Calculated properties

At the RPBE//rev-vdW-DF2 level, breakdown of CH3NC(CH3)(O)NCH3 already adsorbed on ruthenium (10-15) into CH3NC(CH3)O* and CH3N* (remark: the top lies below the separated reactants or products) shows an activation barrier relative to the adsorbed reactant of -0.01 eV.
At the optB88-vdW//rev-vdW-DF2 level, the splitting of surface-bound C2H2 into 2 surface-bound CH fragments on the (111) face of rhodium already carrying 6.0 CO per square nanometer (simulation cell of 1.01 nm² in the surface plane) (remark: the same calculation in rev-vdW-DF2 missed its lab check on clean surfaces' barriers) shows an activation barrier relative to the adsorbed reactant of 0.75 eV and an ETS − E(separately adsorbed products) of 1.06 eV.
According to RPBE//rev-vdW-DF2, the reaction Mo(CH3NCH2)(N(CH3)2)3* → Mo(N(CH3)2)3* + CH3NCH2* on Mo(110) has an activation barrier relative to the adsorbed reactant of 0.29 eV.
At the optB88-vdW//rev-vdW-DF2 level, the reaction Cu(iPr-amd)* → Cu(CH3CH(CH2)NC(CH3)NCH(CH3)CH3)* + H* on Al-terminated θ-CuAl2(001) precovered with 15.9 Al per nm² (1.83 nm² cell, iPr-amd: N,N'-diisopropylacetamidinate) (remark: the same calculation in rev-vdW-DF2 missed its lab check on clean surfaces' barriers) shows an activation barrier relative to the adsorbed reactant of 2.07 eV and an ETS relative to the gas-phase reactant of -2.63 eV.
According to rev-vdW-DF2, Al(acac)Cl2* → Al(acac)Cl* + Cl* on the Al/Ir-terminated IrAl(110) surface (acac: acetylacetonate) (remark: this method missed its lab check) has an activation barrier relative to the adsorbed reactant of 0.35 eV and an ETS relative to the gas-phase reactant of -1.46 eV.
At the r2SCAN+rVV10//rev-vdW-DF2 level, loss of one Cl atom from adsorbed SiBrCl to the surface, forming SiBr* and Cl*, on Si-terminated TaSi2(10-12) (remark: the same calculation in rev-vdW-DF2 missed its lab check; the saddle is mainly another motion than the bond's breaking) shows an activation barrier relative to the adsorbed reactant of 0.28 eV.
At the r2SCAN+rVV10//rev-vdW-DF2 level, loss of one H atom from adsorbed CH2CCH2 to the surface, forming CH2CCH* and H*, on Al-terminated RuAl(100) (remark: the same calculation in rev-vdW-DF2 missed its lab check) shows an activation barrier relative to the adsorbed reactant of 1.46 eV and an ETS relative to the gas-phase reactant of -0.26 eV.
According to RPBE//rev-vdW-DF2, the H-elimination step cyclo[C(CH2)CHCHCHCH]* → cyclo[C(CH)CHCHCHCH]* + H* on an Ir(211) slab has an activation barrier relative to the adsorbed reactant of 0.91 eV and an ETS relative to the gas-phase reactant of -1.56 eV.